Computed values

crystal, system, theory, remark, result
"OH-terminated SiO2(101) (α-cristobalite, single silanols, 4.9 OH nm⁻²)", "etch step (*CH2)(*O)2SiF + HF(g) + H2O(g) → (*CH2)(*O)SiF2 + *OH + H2O(g) (HF breaking the Si-O back bond, with H2O as the proton's relay; CH2 in place of one of the site's O neighbours), simulation box with 1.63 nm² in-plane area", HSE06-D3(BJ)//r2SCAN+rVV10, not checked against measurements, "ΔE_ads of the co-adsorbed reactant pair (negative if favorable) -1.26 eV; ΔE (separated reactants → separated products) 0.27 eV; rxn energy (sep. reactants → sep. products, best site found) -0.29 eV; E(adsorbed products) − E(separated reactants) -0.21 eV"
"half-OH, half-H terminated Si(100)-(2×1) surface (one of each per dimer, every OH on the same side of the row)", "etch step (*Si)2(*SiH)Si(OH) + HF(g) + HF(g) → (*Si)2(*SiH)SiF + HF(g) + H2O(g) (HF replacing OH, with a second HF as the proton's relay), periodic surface cell, 1.18 nm² in area", RPBE//r2SCAN+rVV10, not checked against measurements, "pre-reaction coadsorption energy of both molecules, negative when bound -0.66 eV; ΔE_rxn (separated reactants → separated products) -0.39 eV; reaction energy to the adsorbed products, referenced to the separated reactants, excluding desorption -0.63 eV; total desorption energy of both volatile products 0.25 eV"